DFT results

Q: What does DFT (r2SCAN) give for FeSi2 (Fm-3m)?
A: The maximum local moment m_max is 0.94 μ_B, the μ_0M_s is 0.00 T, the absolute value of the spin polarization at EF is 0.00 % and the energy gain of the FM state over the most stable alternative spin configuration is -15 meV per magnetic atom.

Task: estimate the DFT (r2SCAN) result for Mo7Tc (P4/mmm).
Answer: volume 15.5 Å³/atom

Task: estimate the DFT (r2SCAN) result for rhodium(III) oxide(II).
Answer: volume 10.2 Å³/atom

Q: What does DFT (r2SCAN) give for orthorhombic Au1 S4 V2 (Imm2)?
A: The volume is 19.4 Å³/atom.

Task: estimate the DFT (r2SCAN) result for monoclinic Os1 P1 S1 (P2_1/c).
Answer: volume 15.2 Å³/atom

Q: What does an optimally tuned hybrid (PBE-based) give for beta-aluminum titanate?
A: The computed Eg,dir − Eg,fund (OT hybrid functional) is 0.26 eV, the tuned short-range Fock exchange fraction α is 28.7 % and the mean-square spread of the Wannier orbital chosen for optimal tuning is 0.98 Å².

Task: estimate the DFT (r2SCAN) result for tetragonal Sc5 Se4 Si1 (I4/m).
Answer: electrical resistivity of a square nanowire 8 nm wide at 300 K (r2SCAN, with any SOC correction) 30.6 micro-ohm cm, Drude relaxation time at 300 K (r2SCAN, with any spin-orbit correction) 10.6 fs, r2SCAN Ziman electron-phonon resistivity at 77 K, SOC-corrected where applicable 3.62 micro-ohm cm, plasma frequency (r2SCAN, with any SOC correction) 4.08 eV, r2SCAN phonon-limited temperature coefficient of resistivity α at 300 K with any correction for spin-orbit coupling 0.374 % per K and ρ_max/ρ_min over directions (r2SCAN, SOC-corrected where applicable) 1.60

Task: estimate the r2SCAN+U result for orthorhombic Cs1 F6 Ni1 Tl1 (Imma).
Answer: volume 17.6 Å³/atom

Task: estimate the DFT (r2SCAN) result for orthorhombic C1 Si1 Zr3 (Cmcm).
Answer: imaginary part of the interband dielectric function averaged over 800–2500 nm 20.5, average 700–1350 nm optical absorption per particle volume for a small spherical nanoparticle in water 6.98 μm² per μm³ and average 400–700 nm optical absorption per particle volume for a small spherical nanoparticle in water 14.4 μm² per μm³

Q: What does a fit to the RPA's screening (on r2SCAN's bands) give for rhombohedral scandium oxide (Sc2O3) (R-3c)?
A: The screening parameter μ is 1.46 Å⁻¹.

Q: What does DFT (r2SCAN) give for Rb2Sc2In2O7 (P-31m)?
A: The volume is 15.1 Å³/atom.

Q: What does r2SCAN+rVV10 give for Cu2HgSiSe3S (Cm)?
A: The computed band gap is 0.36 eV.

Task: estimate the DFT (r2SCAN) result for cubic Ge1 Sb3 Zr4 (Pm-3m).
Answer: volume 23.9 Å³/atom

Q: What does r2SCAN+rVV10 give for the (311) surface of Sc2OsZn (Fm-3m)?
A: The work function φ is 3.62 eV.

Q: What does DFT (r2SCAN) give for monoclinic As5 Sc6 Se1 (C2/m)?
A: The bulk modulus B0 is 92 GPa.

Q: What does hybrid DFT (HSE06) give for monoclinic Ge2 Hf1 O6 (C2/c)?
A: The computed min. direct gap is 6.00 eV.

Q: What does G0W0@r2SCAN give for cubic Mo1 Nb3 (Fm-3m)?
A: The G0W0 quasiparticle lifetime of electrons 2 eV above the Fermi level is 10.6 fs, the electron λ_inel (2 eV, G₀W₀) is 6.4 nm, the electron λ_inel (5 eV, G₀W₀) is 0.9 nm, the hot-hole lifetime at 2 eV (G0W0) is 4.1 fs and the inelastic mean free path (IMFP) of 2 eV holes from G₀W₀ is 1.4 nm.

Task: estimate the hybrid DFT (HSE06) result for MgZnO2 (Pmc21).
Answer: optical dielectric constant 3.17, lowest optical phonon frequency ω_opt(Γ) 104 cm^-1 and ω_max(Γ) with LO–TO splitting 677 cm^-1

Q: What does DFT (r2SCAN) give for tetragonal Si2 Zr3 (221) (P4/mbm)?
A: The E_surf is 2.09 J/m2.

Task: estimate the Boltzmann equation in the hybrid HSE06 result for rhombohedral Ca1 Co1 La2 O6 (R-3).
Answer: ratio of coherences' conductivity κC to total lattice thermal conductivity at 300 K (Boltzmann equation, HSE06) 17.28 % and mean frequency-normalised phonon linewidth at 300 K from HSE06 Boltzmann transport 4.07 %

Q: What does optB86b-vdW give for tetragonal Mo2 Ta1 (I4/mmm)?
A: The E_form is -0.17 eV atom⁻¹.

Task: estimate the hybrid DFT (HSE06) result for K2SiAs2 (Ibam).
Answer: computed min. direct gap 2.08 eV

Task: estimate the DFT (r2SCAN) result for Nb4MoMn (P4/mmm).
Answer: volume 16.4 Å³/atom

Q: What does DFT (r2SCAN) give for monoclinic As2 Ba1 (Pc)?
A: The shear elastic modulus is 19 GPa and the tensile modulus is 46 GPa.

Task: estimate the AMSET without the carriers' screening of phonons (r2SCAN's bands fitted to HSE06's, with spin-orbit coupling) result for Na6WP4 (P63mc).
Answer: AMSET-calculated hole mobility μh at 600 K 1 cm²/Vs, maximum p-type power factor at 600 K from AMSET 4.8 μW/(cm K²), Seebeck coefficient calculated with AMSET at 600 K and a hole concentration of 10¹⁹ cm⁻³ 568 μV/K, maximum p-type thermoelectric figure of merit at 600 K (assumed κL) 0.25, AMSET-calculated p-type mobility at 600 K along the axis with the second-highest mobility 1 cm²/Vs and inverse hole lifetime due to polar phonons in the impurity-free crystal at 600 K 356.8 per ps

Q: What does DFT (r2SCAN) give for tetragonal Fe5 Ni2 (I4/mmm)?
A: The volume is 11.5 Å³/atom.

Q: What does r2SCAN's bands fitted to HSE06's (with spin-orbit coupling) give for tetragonal As1 I1 Zn2 (I-42d)?
A: The input bandgap (HSE06+SOC) is 2.06 eV.

Q: What does DFT (r2SCAN) give for monoclinic Ac2 Ca3 Si4 (P2_1/c)?
A: The bulk modulus B0 is 53 GPa.

Q: What does DFT (r2SCAN) give for monoclinic Ag2 F6 Ni1 (013) (P2_1/c)?
A: The E_surf is 0.47 J/m2.

Task: estimate the hybrid DFT (HSE06) result for rhombohedral Nd3 O6 Tm1 (R-3) (remark: 4f levels left out).
Answer: computed min. direct gap 5.57 eV and computed band gap with SOC 5.51 eV

Task: estimate the DFT (r2SCAN) result for monoclinic C2 N3 Zr8 (C2/m).
Answer: shear elastic modulus 96 GPa and tensile modulus 244 GPa

Q: What does DFT (r2SCAN) give for hexagonal B1 Fe4 Gd1 (10-10) (P6/mmm)?
A: The E_surf is 2.09 J/m2.